Calculated properties

PET-OMAD-S (machine-learned potential) predicts that MgCa2S3 (P-3m1) has an average volume per atom of 21 Å^3/atom.

HSE06 gives PdVSi (P6_3/mmc) an average volume per atom of 14 Å^3/atom.

LAK gives HgMg4O5 (I4/m) an average volume per atom of 11 Å^3/atom.

MS-PBEl predicts that CrRbS2 (R3m) (+1% biaxial strain in the (10-10) plane) has an average volume per atom of 23 Å^3/atom.